When the gas-phase protolysis SiH2Cl2 + H2 → SiH3Cl + HCl is calculated with PBE0-D3(BJ)//ωB97X-D3(BJ), the enthalpy change from reactants to products at 298 K is 80.9 kJ/mol. We ran rev-vdW-DF2 on interstitial F in the Mo(111) subsurface (weakest-bound F at 5.8 atoms/nm² (3/cell), most stable subsurface site at depth ≤ 2.15 Å, others still adsorbed) and found that its vertical offset of F above the highest atoms of the clean substrate is -1.61 Å, its d_min(F–Mo) is 2.07 Å, its nearest-neighbor F–F distance between this atom and the rest of the layer is 3.87 Å and its net Bader charge of F is -0.79 e. We ran r2SCAN+rVV10 on the band of the C-C stretch of CH3 bonded to C (mixed with the rock of CH3 bonded to C; antisymmetric N-C stretch of CH2 bonded to C and N; the higher in wavenumber of 2 such; one mode per cell) at the reacting site before the step O-H* + O-SiH2(NEt2)* → (O)2SiH2* + HNEt2 (earlier: SiH2(NEt2)2 binds at O-H and loses NEt2 as HNEt2) on amorphous InGaZnO₄ surface model (OH coverage = 6.9 nm⁻²) (1.2 nm² surface cell) (remark: one small patch, and a learned potential made the glass) and found that its mean length of the bonds involved in the stretch is 1.521 Å, its longitudinal Cartesian force constant between the bonded atoms is 18.3 eV/Å² and its band composition (share of the assigned motion) is 48 %. When an O atom (neighbours Zn at 1.93 Å (which has 4 O), Zn at 2.04 Å (4 O), Zn at 2.07 Å (4 O), In at 2.18 Å (5 O)) in amorphous oxide of In and Zn in the atomic ratio 1:5 (pristine, quenched model 3, 1 eV broadening, energies calibrated against the measured ZnO peak) is calculated with LAK with a full core hole on r2SCAN geometries (remark: such values missed their lab check; a learned potential made the glass), the E_peak (O K-edge XAS, peak 5 of 5) is 546.0 eV. When a free-standing 1.29 nm diameter [100] nanowire of Al3Ti (I4/mmm) (D022 structure, 32 atoms per repeat, as Al24Ti8) is calculated with DFT-r2SCAN (remark: magnetic here, unlike the bulk, perhaps spuriously), the mean change in bond length after relaxation, relative to the as-cut structure is -1.1 % and the greatest width of the nanowire between atomic centres is 11.9 Å. We ran r2SCAN+rVV10 on the ligand transfer F* + GaCl3 → Cl* + GaFCl2, which hands Cl to a top Li atom (originally bonded to 5 F) on LiF(100) (1.18 nm² cell) (remark: not checked against measurements) and found that its pre-reaction adsorption energy, negative for a bound state is -1.34 eV and its ΔEr between separated reactants and separated products, surface in its lowest-lying structure found is 0.64 eV. When a shorted capacitor of polar (Pca21) Hf0.5Zr0.5O2 (001) between W(110) electrodes (8 cation planes thick, ordered alloy, bcc W strained to fit the film, single domain, polarization counted from cubic fluorite, with Ge in place of all the outermost cations at its top interface) is calculated with r2SCAN+rVV10 (remark: not checked against measurements; an interface reacted), the difference in electron barrier height averaged over both contacts (upward minus downward polarisation) is -0.98 eV, the ΔE (Pup state minus P_down state) is -0.10 J m⁻² and the top-contact voltage for zero energy difference between opposite polarizations, to linear order is 0.10 V. When the band of the twist of NH2 bonded to two Hf (one mode per cell) at the reacting site after the step N-H* + MoO2Cl2 → N-MoO2Cl* + HCl on aminated monoclinic HfO₂(001) with 3.8 bridging NH₂ and 3.8 bridging OH per nm² (1.1 nm² surface cell) is calculated with rev-vdW-DF2 (remark: such values missed their lab check in r2SCAN+rVV10; the product may have lower forms), the harmonic vibrational wavenumber ν̃ is 679 cm^-1. We ran rev-vdW-DF2 on the band of the O-H stretch of hydrogen-bonded OH bonded to Si (the higher in wavenumber of 2 such; one mode per cell) at the reacting site before the step Ta-O-H* + HfCl4 → Ta-O-HfCl3* + HCl (earlier: TaCl5 binds at O-H and loses Cl as HCl, then H2O replaces the grafted group's Cl with OH, releasing HCl (four times)) on (101)-oriented alpha-cristobalite SiO₂ with 4.9 Q3 Si-OH surface sites per nm² (1.6 nm² surface cell) and found that its mean length of the bonds involved in the stretch is 0.985 Å. We ran DFT-PBEsol on the (901) surface of W (Im-3m) (unreconstructed, vicinal to (100)) (remark: not checked against measurements) and found that its E_surf is 4.32 J m⁻². In experiments on W (Im-3m), the mean surface energy is 2.9 J/m² (crystal-vapor). When a bilayer of ZrSSe (Se-Zr-S from the bottom) on HfSe2 in AbC CbA stacking (sites lettered from the bottom, anions in capitals, strained to a common lattice) is calculated with optB86b-vdW (remark: not checked against measurements; sensitive to the choice of valence shells), the stacking energy ΔE_stack relative to the AbC AcB registry is 69.76 meV per unit cell and the van der Waals gap (distance between facing atomic planes) is 3.613 Å. We ran optB86b-vdW on r2SCAN geometries on diffusion of interstitial Mo in divanadium nitride (V₂N) (P3̄1m) (remark: not checked against measurements) and found that its activation energy for migration within the (001) plane is 1.13 eV, its activation energy for migration in three dimensions is 1.39 eV and its transition-state solution energy of Mo, highest saddle, vs. elemental bulk Mo is 7.25 eV. When the reaction Si2H6* → SiH3SiH2* + H* on Co/Si-terminated CoSi(100) precovered with 3.4 CH2CHCH2 per nm² (1.17 nm² cell) is calculated with RPBE//rev-vdW-DF2 (remark: not checked against measurements; the layer rearranges into a higher form than its reference, and a lower one may exist; an adsorbed state may be short-lived; it may split as it lands), the ΔrE for separately adsorbed species is 0.09 eV. We ran rev-vdW-DF2 on EtCp adsorbed on Ni/Si-terminated NiSi(111) precovered with 1.3 (EtCp) per nm² (supercell area of 1.54 nm²) (remark: this method missed its lab check on clean surfaces; the clean surface's cell may differ in width) and found that its ΔE_ads relative to the clean surface (positive = weaker adsorption) is 0.18 eV. When an In atom (bonded to 6 O; 3.76 Å from the defect) at interstitial H (charge +1; as a hydroxyl; nearest metals Zn at 2.4 Å, Zn at 2.5 Å, In at 2.6 Å, Zn at 2.6 Å and Zn at 3.0 Å) in amorphous oxide of In and Zn in the atomic ratio 2:1 is calculated with LAK on r2SCAN geometries (remark: such values missed their lab check, which had only other elements; a learned potential made the glass), the quadrupole coupling constant C_Q of ¹¹⁵In is 54 MHz. When a threefold-coordinated As with a dangling bond, bonded to one As, one Ga and one In, near the interface of Al₂O₃ on the As-terminated In₀.₅Ga₀.₅As(001) surface (1.4 Å into the In0.5Ga0.5As from interface 2, the lower As-terminated (001) face of In0.5Ga0.5As against Al2O3, total charge 0, reaction: among the atoms of As-Cl + H2O, a step that breaks As-Cl, Al-O, Al-O and O-H and forms As-O, O-H, O-Al, Al-Cl and Al-O) is calculated with r2SCAN+rVV10 (remark: one path at one site in one model; an end point may not be fully relaxed; not checked against measurements), the energy of the reaction end point, taking the isolated charge-neutral passivated site plus H₂O(g) as zero is 0.45 eV.